formula, symmetry, system, functional, remark, net p spin on the atom (in its PAW sphere) [electrons]
wurtzite aluminum nitride, #186, "calcium at the aluminum position next to zinc at the aluminum position (Ca_Al–Zn_Al), charge -1, spin 1/2, about Cs symmetry, nucleus: N with 2 Al at 1.85 to 1.86 Å, 1 Zn at 2.03 Å and 1 Ca at 2.19 Å, with the most spin", hybrid DFT (HSE06), -, 0.489
monoclinic HfO2, P21/c, "Si on Hf's site next to W on Hf's site, charge -2, spin 1, about C1 symmetry, nucleus: O with 3 Hf at 2.07 to 2.12 Å, 3.84 Å from the atom with the most spin", hybrid DFT (HSE06), may be spin-contaminated, -0.021
alpha-gallium nitride, -, "cadmium at the gallium position next to a gallium interstitial (Cd_Ga–Ga_i), charge +1, spin 1/2, about Cs symmetry, nucleus: N with 4 Ga at 1.93 to 1.99 Å, 1.93 Å from the atom with the most spin", hybrid DFT (HSE06), this charge is never the stable one, 0.054
HZO, #7, "gallium at the hafnium position next to lanthanum at the zirconium position (Ga_Hf–La_Zr), polar orthorhombic phase, Hf and Zr in alternate (001) planes, charge -1, spin 1/2, about C1 symmetry, nucleus: O with 1 Hf at 2.12 Å, 1 O at 2.13 Å and 2 Zr at 2.15 to 2.19 Å, with the most spin", hybrid DFT (HSE06), this charge is never the stable one, 0.437